Simulation summary

| formula | system | theory | remark | EB(C 1s) − EB(C 1s of gaseous CHF₃, site bonded to H and 3 F) [eV] |
|---|---|---|---|---|
| bare (001) surface of monoclinic HfO₂ | C atom (bonded to H and 3 F) of intact adsorbed CHF3, adsorption density 0.95 nm⁻² | HSE06 ΔSCF on r²SCAN+rVV10 geometries | not checked against measurements; the surface is metastable, as it has a lower form; a bond of the surface opens; less sure, as electrons probably drifted into a level that the hole pulls down | 0.15 |